DFT results

- Ti6Nb4CoPd (space group I4/mmm), +1.5% (110) biaxial strain: PBEsol volume 16.0 Å³/atom
- AlPS2TeSe (space group P1): r²SCAN static dielectric constant 8.2
- A15 Mo3Sn (space group Pm-3n), -3% biaxial (001) strain at constant perpendicular cell length: HISS density of states within about 0.2 eV of the Fermi level 0.428 states/eV per atom, energy relative to the unstrained cell 62.23 meV/atom, mean in-plane stress, positive in tension -22.10 GPa
- Ge2ZrTiO8 (space group Imm2): r²SCAN volume 10.5 Å³/atom
- YFe2Si2 (space group Fmmm): HSE06 volume 14.6 Å³/atom
- ordered MoS0.5SeTe0.5 (space group Pm), -2% (001) biaxial strain: SevenNet-l3i5+D3(BJ) (machine-learned potential) volume 19.8 Å³/atom
- ordered Ga0.8Al0.2P0.2As0.8 (space group R3m): HSE06 calculated band gap 1.54 eV
- Zn2Si (space group Fm-3m): r²SCAN lattice constant a 5.840 Å, density 5.296 g/cm³, mean distance to the nearest neighbour 2.529 Å
- FeIr3 (space group P4/mmm), +1.5% (001) biaxial strain: r²SCAN magnetic moment 0.00 μB/atom
- ordered In0.25Al0.75P (space group P-4m2), pressure: 2 GPa: PBEsol (remark: without LO-TO splitting) highest zone-center phonon 461 cm-1
- TaZrN (space group P4/nmm): r²SCAN formation energy -0.83 eV/atom
- MgPd3Au2 (space group P-3m1): HSE06 formation energy -0.49 eV/atom